We ran DFT-HSE06 on barium indium oxide (Ba2In2O5) in P4/mmm and found that its lattice constant a is 4.198 Å, its lattice constant c is 8.378 Å, its density is 6.571 g/cm³ and its mean distance to the nearest neighbour is 2.267 Å.